| compound | symmetry | case | theory | result |
|---|---|---|---|---|
| TiZnIn2 | P4/mmm, #123 | Mn substitutional on Ti, Mn doping level: 25% | r2SCAN+SOC | density of states within about 0.4 eV of the Fermi level 0.401 states/eV per atom; net spin moment of the cell 4.698 μB; largest spin moment on one atom 3.922 μB; largest orbital moment on one atom, in size 0.024 μB |
| Sc4AgCu2Zn | R-3m, #166 | neutral antisite Zn on the Ag sublattice, periodic cell with 32 atoms | vdW-DF3-opt1 | density of states within about 0.4 eV of the Fermi level 0.908 states/eV per atom |
| double perovskite NaLaFeWO6 | - | Lu substitutional on La, 1/4 substitution | optB88-vdW | density of states within about 0.4 eV of the Fermi level 0.291 states/eV per atom; spin polarisation near the Fermi level -99.95 %; net spin moment of the cell 16 μB; largest spin moment on one atom 3.613 μB |
| LaIr2SnGe | Cmme, #67 | Pt substitutional on Ir (5-fold site), 1/12 substitution | DFT-LDA | density of states within about 0.4 eV of the Fermi level 0.561 states/eV per atom |